crystal  space group  method  remark  net magnetic moment μ [μ_B/atom]
La<sub>2</sub>Ce<sub>4</sub>CoSn<sub>2</sub>  Amm2  AM05+SOC  doubtful  0.22